| compound | space group | method | result | observed |
|---|---|---|---|---|
| ZrRuRhAl | P63mc | r2SCAN | volumetric mass density 8.15 g/cc; energy above the convex hull of competing phases 343 meV atom⁻¹; E$_{coh}$ per atom 5.88 eV atom⁻¹; DOS at E$_F$ 1.16 per eV per atom | - |
| Al$_5$GaTe$_9$ | Cm, #8 | r2SCAN | volumetric mass density 4.58 g/cc; energy above the convex hull of competing phases 17 meV atom⁻¹; E$_{coh}$ per atom 3.27 eV atom⁻¹ | - |
| AlNi$_4$Fe$_5$ | P4/m, #83 | r2SCAN | volumetric mass density 7.79 g/cc; energy above the convex hull of competing phases 63 meV atom⁻¹; E$_{coh}$ per atom 4.69 eV atom⁻¹; DOS at E$_F$ 0.67 per eV per atom | - |
| Si$_7$Se$_2$ | I$\bar{4}$m2, #119 | r2SCAN+rVV10 | volumetric mass density 2.98 g/cc; E$_{coh}$ per atom 4.45 eV atom⁻¹ | - |
| Y$_3$Sr$_2$N$_3$H$_4$ | I4/mmm, #139 | r2SCAN | volumetric mass density 4.75 g/cc; energy above the convex hull of competing phases 93 meV atom⁻¹; E$_{coh}$ per atom 4.52 eV atom⁻¹ | - |
| K$_2$H | P$\bar{3}$m1, #164 | r2SCAN | volumetric mass density 1.17 g/cc; energy above the convex hull of competing phases 78 meV atom⁻¹; E$_{coh}$ per atom 1.46 eV atom⁻¹; DOS at E$_F$ 0.27 per eV per atom | - |
| BiYSe$_2$ | R$\bar{3}$m, #166 | r2SCAN+rVV10 | volumetric mass density 6.15 g/cc; energy above the convex hull of competing phases 175 meV atom⁻¹; E$_{coh}$ per atom 4.36 eV atom⁻¹; DOS at E$_F$ 0.18 per eV per atom | - |
| VTiO$_3$ | R$\bar{3}$, #148 | r2SCAN | volumetric mass density 4.74 g/cc; energy above the convex hull of competing phases -29 meV atom⁻¹; E$_{coh}$ per atom 6.56 eV atom⁻¹ | - |
| LiCuO | I4/mmm | r2SCAN | volumetric mass density 4.26 g/cc; E$_{coh}$ per atom 4.07 eV atom⁻¹ | - |
| Sc$_3$PS$_2$ | Immm, #71 | r2SCAN | volumetric mass density 3.52 g/cc; energy above the convex hull of competing phases -5 meV atom⁻¹; E$_{coh}$ per atom 5.59 eV atom⁻¹; DOS at E$_F$ 0.42 per eV per atom | - |
| ordered inverse spinel Ga$_2$MgO$_4$ | P4$_1$22, #91 | r2SCAN | volumetric mass density 5.35 g/cc; energy above the convex hull of competing phases -53 meV atom⁻¹; E$_{coh}$ per atom 5.07 eV atom⁻¹ | Ga2MgO4 (spinel, Fd-3m): density = 5.298 g/cm³ (X-ray density) |
| HgTl$_2$S$_4$ | I$\bar{4}$2m, #121 | r2SCAN+rVV10 | volumetric mass density 6.73 g/cc; E$_{coh}$ per atom 2.73 eV atom⁻¹ | - |
| BiTe$_2$ | C2/m, #12 | r2SCAN+rVV10 | volumetric mass density 7.34 g/cc; energy above the convex hull of competing phases 42 meV atom⁻¹; E$_{coh}$ per atom 2.70 eV atom⁻¹; DOS at E$_F$ 0.091 per eV per atom | - |
| Pd$_2$LaBaO$_4$ | P4/mmm, #123 | r2SCAN | volumetric mass density 7.55 g/cc; energy above the convex hull of competing phases 105 meV atom⁻¹; E$_{coh}$ per atom 5.26 eV atom⁻¹; DOS at E$_F$ 0.20 per eV per atom | - |
| WMoO6 | P-1 | r2SCAN+U | volumetric mass density 5.84 g/cc; energy above the convex hull of competing phases 7 meV atom⁻¹ | - |
| BiSbS4 | C2/m | r2SCAN+rVV10 | volumetric mass density 5.29 g/cc; energy above the convex hull of competing phases 17 meV atom⁻¹; E$_{coh}$ per atom 3.25 eV atom⁻¹ | - |